{"compound": "AuCrTe2", "space_group": "No. 164", "method": "DFT (PBEsol)", "density of states N(E) averaged over approximately E_F ± 0.2 eV [states/eV per atom]": 0.364, "mean Fermi velocity ⟨v_F⟩ [10⁵ m/s]": 5.197, "spin polarization around the Fermi energy [%]": 29.78, "largest local spin magnetic moment μ_spin [Bohr magnetons]": 3.005}